Computed values

orthorhombic Cr2UTcO8 [No. 65] by r2SCAN+U -> c-axis electron effective mass 2.4 m0, electron effective mass m_e* along the a direction 7.3 m0
monoclinic BiGaIr2S6 [No. 11] by r2SCAN -> electron effective mass along b 0.56 m0, electron effective mass along a direction 15° from the reciprocal axis c* 1.1 m0, electron effective mass at 15° from the a axis 6.8 m0
perovskite scandium chromite by r2SCAN+U -> electron effective mass along b 1.3 m0, electron effective mass m_e* along the a direction 2.0 m0, c-axis electron effective mass 2.5 m0
Ca2VO4 [I-42d] by r2SCAN+U -> in-plane (ab) electron effective mass 5.3 m0, c-axis electron effective mass 3.0 m0
monoclinic C11H11ClN4O2 [No. 9] by r2SCAN+rVV10 -> electron effective mass along b 1.2 m0, electron effective mass m* along a direction tilted 8° from the reciprocal axis a* 4.0 m0, effective electron mass at 8° to the c direction 19 m0
PbYCuSe2S [Cmcm] by r2SCAN -> electron effective mass m_e* along the a direction 0.41 m0, electron effective mass along b 0.68 m0, c-axis electron effective mass 2.9 m0
HoI2Cl [C2/m] by r2SCAN+rVV10 -> electron effective mass at 13° from the a axis 0.96 m0, electron effective mass along b 1.4 m0, electron effective mass along a direction 13° from the reciprocal axis c* 2.3 m0
BaCuScS3 [Cmcm] by r2SCAN -> electron effective mass m_e* along the a direction 0.42 m0, electron effective mass along b 1.2 m0, c-axis electron effective mass 1.2 m0
orthorhombic SrSnS2 [No. 31] by r2SCAN+rVV10 -> c-axis electron effective mass 0.14 m0, electron effective mass m_e* along the a direction 0.31 m0, electron effective mass along b 14 m0
Gd2TeS2 [P-3m1] by r2SCAN+rVV10 -> in-plane (ab) electron effective mass 1.6 m0, c-axis electron effective mass 1.6 m0
rhombohedral TlErS2 [No. 166] by r2SCAN+rVV10 -> in-plane (ab) electron effective mass 1.1 m0, c-axis electron effective mass 0.68 m0
triclinic Na4TeO5 [No. 2] by r2SCAN -> electron effective mass at 19° from [111] 0.44 m0, electron effective mass at 6° from [11−1] 0.46 m0, electron effective mass at 5° from [1−10] 0.54 m0
Bi4B6O15 [C2/c] by r2SCAN -> electron effective mass at 22° from [10−1] 0.95 m0, electron effective mass along b 1.1 m0, electron effective mass at 6° from [101] 1.5 m0
tetragonal SrAgSF [No. 129] by r2SCAN -> in-plane (ab) electron effective mass 0.36 m0, c-axis electron effective mass 0.53 m0
monoclinic C6H15Cl3N3Sc [No. 11] by r2SCAN+rVV10 -> electron effective mass at 20° from the a axis 13 m0, electron effective mass along a direction 20° from the reciprocal axis c* 16 m0, electron effective mass along b 50 m0
FrCeAgS3 [Cmcm] by r2SCAN+rVV10 -> electron effective mass m_e* along the a direction 34 m0
RbAgCdCl4 [P21/m] by r2SCAN+rVV10 -> electron effective mass at 7° from [10−1] 0.49 m0, electron effective mass perpendicular to that direction 0.45 m0
trigonal AcBeGeH [No. 156] by r2SCAN -> in-plane (ab) electron effective mass 0.90 m0, c-axis electron effective mass 0.52 m0
rhombohedral SbS24I3 [No. 160] by r2SCAN+rVV10 -> in-plane (ab) electron effective mass 1.5 m0, c-axis electron effective mass 4.6 m0
orthorhombic Mg6Pb2Ge [No. 71] by r2SCAN -> electron effective mass m_e* along the a direction 0.19 m0, electron effective mass along b 0.38 m0, c-axis electron effective mass 0.42 m0
orthorhombic sodium lanthanum titanate (NaLaTi2O6) [No. 31] by r2SCAN -> electron effective mass m_e* along the a direction 0.57 m0, electron effective mass along b 1.2 m0, c-axis electron effective mass 1.4 m0
monoclinic RbPb2PuBr8 [No. 10] by r2SCAN+rVV10 -> [101]-direction electron mass 4.3 m0
monoclinic Cs2TmNpSe4 [No. 10] by r2SCAN+rVV10 -> electron effective mass along b 0.30 m0, electron effective mass m* along a direction tilted 3° from the reciprocal axis a* 0.48 m0, effective electron mass at 3° to the c direction 0.60 m0
monoclinic Bi4MnSe7 [No. 12] by r2SCAN+rVV10 -> electron effective mass along b 0.11 m0, electron effective mass at 6° from the a axis 0.20 m0, electron effective mass along a direction 6° from the reciprocal axis c* 0.62 m0
trigonal SmYGeI2 [No. 156] by r2SCAN+rVV10 -> in-plane (ab) electron effective mass 0.24 m0, c-axis electron effective mass 1.3 m0
monoclinic Na3VCl6 [No. 5] by r2SCAN+U+rVV10 -> electron effective mass at 2° from [10−1] 9.8 m0, electron effective mass along b 12 m0, [101]-direction electron mass 15 m0
monoclinic Rb4K2Fe2O5 [No. 12] by r2SCAN+U -> electron effective mass along b 0.51 m0, [101]-direction electron mass 0.52 m0, [10−1]-direction electron mass 0.68 m0
C14H12B2O4 [P21/c] by r2SCAN+rVV10 -> electron effective mass along b 1.6 m0, electron effective mass along a direction 13° from the reciprocal axis c* 1.8 m0
monoclinic Ho2Te4O11 [No. 15] by r2SCAN -> effective electron mass at 8° to the c direction 1.7 m0, electron effective mass along b 2.3 m0, electron effective mass m* along a direction tilted 8° from the reciprocal axis a* 4.1 m0
rhombohedral PbAs2Se4 [No. 166] by r2SCAN+rVV10 -> in-plane (ab) electron effective mass 0.12 m0, c-axis electron effective mass 0.91 m0
monoclinic CaYMo2O6 [No. 6] by r2SCAN+U -> c-axis electron effective mass 1.9 m0, electron effective mass m_e* along the a direction 39 m0
triclinic C6H9N15O4 [No. 2] by r2SCAN+rVV10 -> m_e* at 16° from the (010) plane normal 9.9 m0